At the rev-vdW-DF2 level, Ir(CH₂CHCH₂)(CO)₃* + O* → Ir(CH₂CHCH₂)(CO)₂* + CO₂* on Ir(211) (7.7 O/nm² precoverage) (surface cell area 1.82 nm²) (remark: the barrier may be too high, as the path starts above the reactants' lowest state; a lower path, on which other bonds change too, may exist) shows a transition-state Ir–C bond length for the bond being broken of 2.10 Å, a TS C···O distance (bond formation) of 2.01 Å, a magnitude of the imaginary vibrational wavenumber at the saddle point, slab kept rigid of 315 1/cm, a q_ads(TS), net Bader charge of -0.77 e and a change in forward activation energy on including zero-point energy of -0.02 eV.